First-principles data

B2GP-PLYP-D3(BJ)//ωB97X-D3(BJ) run on the gas-phase dissociative ionization e⁻ + InH2(AsH3) → InH2 + AsH3⁺ + 2 e⁻ (remark: not checked against measurements) finished: minimum energy thermochemically required for the reaction at 0 K = 9.97 eV
scalar-relativistic MP2 run on isolated Se⁰–Hf⁰ atom pair, lowest electronic state found, classical scattering by the repulsive part of the potential, by centre-of-mass energy (remark: not checked against measurements; less sure, as one determinant describes the pair poorly) finished: momentum-transport cross section for collisions at 100 eV = 4.79 Å², momentum-transport cross section for collisions at 300 eV = 3.05 Å², momentum-transport cross section for collisions at 1000 eV = 1.71 Å²
rev-vdW-DF2 run on the reaction SiH3OC(CH3)(CHC(CH3)(O))* → SiH2OC(CH3)(CHC(CH3)(O))* + H* on Co/Si-terminated CoSi2(110) (remark: this method missed its lab check; it probably has a faster way to split) finished: apparent activation energy relative to the gas-phase reactant = -1.56 eV
LAK on r²SCAN geometries run on a-InGaO (In:Ga = 3:1), In atom (bonded to 5 O at 2.12 to 2.34 Å), defect-free, quenched sample 3 (remark: such values missed their lab check, which had only other elements; a learned potential made the glass) finished: ¹¹⁵In quadrupolar coupling constant C_Q = -176 MHz
optB88-vdW//rev-vdW-DF2 run on surface dissociation step O2(ad) → 2 O(ad) on rhodium(211) (remark: not checked against measurements) finished: Δ_rE for separately adsorbed species = -2.46 eV
rev-vdW-DF2 on r²SCAN+rVV10 geometries run on Si52N56H16 supercell representing Si-rich amorphous SiN:H with 13 at% H, reaction Si-N + H2 → Si-H + H-N of one molecule with one Si-N bond, at one 1.75 Å bond picked as typical, with the attacked Si bonded to 4 N, and the leaving N to 3 Si at angles of 125° and 127° to the bond (remark: barely checked against measurements; the glass is a bond-switching model; other bonds change too; probably about 0.2 eV too low, to judge by coupled cluster on molecules; the highest of 2 saddles; a higher saddle may lie on the way) finished: ΔE‡ (relative to the separated gas molecule and glass) = 2.52 eV, activation barrier ΔE‡ referenced to the molecule's most stable precursor state at the bond = 2.68 eV
PBEsol run on (2×1)-reconstructed Si(100) surface with each dimer atom capped by a single H, band of the C-H stretch of CH3 bonded to N (one mode per cell) at the reacting site after the step Si-H* + Hf(NEtMe)4 → Si-NEtMe* + HfH(NEtMe)3, 1.2 nm² cell (remark: not checked against measurements; the product may have lower forms) finished: I_IR per cell (E ⊥ surface) = 11 km/mol
r²SCAN on r²SCAN+rVV10 geometries run on bare C54-TiSi2(001), F atom (bonded to Ti of the surface) of adsorbed atomic F, coverage 0.64 per nm² (remark: the thin slab distorts; the surface is metastable, as it has a lower form) finished: atoms-in-molecules (AIM) charge on F in the ground state = -0.68 e, Bader charge on F in the core-hole state, including the charge of the hole = -0.01 e, adsorbate's uptake of Bader electrons in response to core ionisation (overstates the charge transfer) = 0.32
ωB97M-V//r²SCAN+rVV10 run on SiMe3(OMe) adsorbed on dried amorphous SiO2, with strained, exposed Si and 1.4 free OH per nm², coverage 0.69 per nm², intact (remark: the same calculation in r2SCAN+rVV10 missed its lab check; one small patch, and a learned potential made the glass; the surface is metastable, as it has a lower form) finished: E_ads (negative for stable adsorption) = -1.59 eV
ωB97X-D3(BJ) run on gaseous WO2(OEt)2⁺, doublet, cation of: diethoxodioxotungsten finished: maximum integrated Hirshfeld spin density on one terminal O atom directly bound to the central W = 0.88, Hirshfeld spin population on each ethoxo ligand = 0
r²SCAN+rVV10 run on antiparallel bilayer of PtS2 on HfS2 with its upper layer shifted 5/6 of the cell's long diagonal from AbC CbA stacking, sites lettered from the bottom, anions in capitals, strained to a common lattice, AbC AcB is at 1/3 (remark: not checked against measurements) finished: stacking energy ΔE_stack relative to the AbC AcB registry = 51.57 meV per unit cell, interlayer distance between facing atomic planes = 3.380 Å, Δφ (electrostatic potential in vacuum, above minus below) = 23.8 mV
CCSD(T)//ωB97X-D3(BJ) run on gas-phase dissociative electron attachment e⁻ + SnMe2Br2 → SnMe2Br + Br⁻ (remark: not checked against measurements) finished: minimum energy thermochemically required for the reaction at 0 K = 0.22 eV
binary-encounter-Bethe (BEB) theory on Hartree-Fock orbitals with an ωB97M-V threshold run on gaseous AlF2Cl, name: chlorodifluoroaluminium (remark: not checked against measurements) finished: ⟨σ_ion v⟩ for Maxwellian electrons at kT_e = 2 eV = 4.3e-17 m³/s, ⟨σ_ion v⟩ for Maxwellian electrons at kT_e = 3 eV = 5.6e-16 m³/s, ⟨σ_ion v⟩ for Maxwellian electrons at kT_e = 5 eV = 5.2e-15 m³/s, ⟨σ_ion v⟩ for Maxwellian electrons at kT_e = 10 eV = 3.6e-14 m³/s
HSE06 on r²SCAN+rVV10 geometries run on a free-standing (001) film of 6 cation layers cut from non-polar orthorhombic (Pbcn) ZrO2, indexed on a 5.0 × 5.6 × 5.2 Å cell, with 2 H2O taken up on each face per 28 Å² cell (remark: not checked against measurements; the Pbcn crystal isn't quite a minimum; it may have no barrier to the lower form; sensitive to the arrangement of H; only metastable; the k-mesh can miss a band edge) finished: energy from the valence band maximum to the vacuum level (average of both surfaces) = 7.64 eV, depth of the conduction band minimum below the vacuum level, averaged over both faces = 1.59 eV, computed E_gap (counting any surface states) = 6.05 eV
DD-RSH-CAM run on α-gallia (R-3c, rhombohedral), Ta-for-Ga substitution (Ta(Ga)) finished: spectral width of the emission at room temperature (h⁺ capture, initial q = +1) = 0.75 eV
rev-vdW-DF2 run on surface step Ir(CH2CHCH2)* + O* → Ir(CH2CHCH)* + OH* on the (111) face of iridium (remark: this method missed its lab check) finished: activation energy relative to the separately adsorbed reactants = 1.39 eV
ωB97M-V//ωB97X-D3(BJ) run on gas-phase dissociation ZrF4(NMe3) → ZrF3(NMe3) + F (remark: not checked against measurements) finished: bond dissociation energy at 0 K = 6.80 eV
rev-vdW-DF2 run on outward migration of carbon at Pd(111), 1.7 C atoms/nm², from its most stable site 2.15 to 4.3 Å deep to that up to 2.15 Å deep finished: E_a (overall, without ZPE) = 1.45 eV, ZPE-corrected barrier minus uncorrected barrier = 0 eV, attempt frequency ν_0 (T = 300 °C) = 6.2e+12 s⁻¹
PBEsol on rescaled r²SCAN geometries run on ruthenium monoaluminide (Pm-3m, cubic), free-standing 1.04 nm thick (100) film, 7 atomic layers, both faces Al-terminated, 300 K, current along [011] (remark: not checked against measurements) finished: width-normalized ballistic conductance = 10.5 G₀/nm, area-normalized ballistic conductance = 0.781 ×10¹⁵ S/m², Sharvin conductance per unit area relative to the bulk value = 0.570, electrical conductivity normalized to the bulk value for the same constant relaxation time = 0.584
HSE06 run on rhombohedral yttrium oxide fluoride, C interstitial (C(i)) (remark: a lower state may be missing; this method missed its lab check on levels) finished: ZPL (h⁺ capture at q = +1) = 3.32 eV, lattice reorganization energy λ (h⁺ capture, initial q = +1) = 1.67 eV, avg. phonon energy (h⁺ capture at q = +1) = 81 meV, lower limit of the Huang-Rhys parameter for hole capture at q = +1 = 20.6, classical activation barrier to radiationless hole capture at a centre of charge +1 = 0.41 eV, vertical emission energy for radiative hole capture by the +1 state = 1.66 eV
harmonic transition-state theory on RPBE//rev-vdW-DF2 run on decomposition of adsorbed SiCl3I to adsorbed SiCl2I and adsorbed Cl on the silicon-terminated (10-11) face of hexagonal MoSi2 (remark: the surface itself rearranges; the reactant is unbound in this method, so this means little) finished: log10 of the rate constant of the forward reaction in s⁻¹ at 200 °C = -0.6, log10 of the rate constant of the forward reaction in s⁻¹ at 300 °C = 1.8, log10 of the rate constant of the forward reaction in s⁻¹ at 400 °C = 3.4
r²SCAN with a full core hole run on InGaZnO4 (amorphous), O atom (neighbours Ga at 1.81 Å (which has 4 O), Ga at 1.85 Å (4 O), Zn at 2.08 Å (4 O)), defect-free, quenched sample 5, 1 eV broadening, energy scale calibrated to ZnO's measured peak (remark: not checked against measurements; a learned potential made the glass) finished: O K-edge XAS cross section at the maximum of the sole peak = 1.36 Mb
transition-state theory on HSE06-D3(BJ)//r²SCAN+rVV10 run on amorphous HfO2 with 6.7 OH per nm², reaction [C2H3O2]* + HfCp2Me2 → Me* + [C2H3O2]Hf(C5H5)2Me* (HfCp2Me2 = bis(cyclopentadienyl)dimethylhafnium) at a full inhibitor layer of acetic acid (bound by AcOH + OH* → C2H3O2* + H2O; 6.7 per nm²), 1.19 nm² cell, gas at 10 Pa (remark: not checked against measurements; from a constrained structure, not a true saddle; one patch of a glass that a learned potential made; the product can fall back, so it assumes a further step that takes 1 s; with estimated vibrations) finished: log10 of the site-normalized net reaction rate in s⁻¹ at 150 °C, with competing channels neglected = -27.5, log10 of the site-normalized net reaction rate in s⁻¹ at 250 °C, with competing channels neglected = -25.2, log10 of the site-normalized net reaction rate in s⁻¹ at 350 °C, with competing channels neglected = -23.7
BEEF-vdW on rev-vdW-DF2 geometries run on clean W(110), ordered monolayer of the alkyne C20H38 (R-C≡CH → RCC* + ½ H2, R = octadecyl), 3.54 molecules per nm², 1 per cell (remark: not checked against measurements) finished: ΔE_rxn per molecule (vs uncoated surface + gas, negative if favourable) = -4.67 eV, work function of the unfunctionalized surface = 5.05 eV